Calculated properties

Q: What does DFT-PBE give for the (001) surface plane of W2MoSi6 (C2/m) (film 8.9 angstroms in thickness)?
A: The work function is 4.1 eV.

Task: estimate the DFT-r2SCAN result for the (010) surface of IrMoO5 (Amm2) (3.9 Å film).
Answer: work function 5.8 eV

Q: What does DFT (LDA) give for the (110) surface of rock-salt TiC (Fm-3m) (12.3 Å film)?
A: The work function is 4.2 eV.
In experiments on the (110) surface of TiC (Fm-3m), the work function is 3.7 eV ((110) face).

Q: What does DFT-PBE give for the (110) surface plane of YVRu2 (P4/mmm) (film 4.4 angstroms in thickness)?
A: The work function is 3.7 eV.

Task: estimate the DFT-PBEsol result for the (11-20) surface plane of Si2CGe (P3m1) (film 3.4 angstroms in thickness).
Answer: work function 4.5 eV

Task: estimate the DFT (LDA) result for a (010) film of WMo2 (approximately 9 Å thick, {110} in cubic notation).
Answer: work function 5.0 eV

Task: estimate the DFT (LDA) result for the (110) surface of MnFePdNi (Pmm2) (4.3 Å film).
Answer: work function 4.8 eV

Task: estimate the DFT-PBEsol result for the (100) surface plane of ordered W0.5Mo0.5 (Cmmm) (film 6.3 angstroms in thickness).
Answer: work function 4.1 eV

Task: estimate the DFT-PBE result for the (111) surface plane of Au3Zn (Pm-3m) (film 9.3 angstroms in thickness) (remark: doubtful).
Answer: work function 5.0 eV

Task: estimate the DFT-PBE result for the (110) surface plane of Ti2CN (P4/mmm) (film 8.6 angstroms in thickness).
Answer: work function 3.5 eV

Q: What does DFT-PBEsol give for the (100) surface plane of PtNiGeSi (Pmn21) (film 7.0 angstroms in thickness)?
A: The work function is 4.8 eV.

Task: estimate the DFT-PBE result for the (11-20) surface plane of ordered Ta0.5Nb0.5C (P-6m2) (film 4.5 angstroms in thickness).
Answer: work function 4.0 eV

Task: estimate the DFT-PBEsol result for the (110) surface plane of ScHfCu2 (P4/mmm) (film 6.8 angstroms in thickness).
Answer: work function 3.8 eV

Task: estimate the DFT-PBE result for the (100) surface of FePCl (Pmn21) (8.3 Å film) (remark: doubtful).
Answer: work function 5.2 eV

Q: What does DFT-PBE give for the (001) surface plane of Mo2C (molybdenum hemicarbide) (Pbcn) (film 7.8 angstroms in thickness)?
A: The work function is 3.7 eV.
When Mo2C (phase not stated) is measured, the work function is 4.74 eV.

Q: What does DFT-r2SCAN give for the (110) surface plane of AlCu (P4/mmm) (film 11.8 angstroms in thickness)?
A: The work function is 4.5 eV.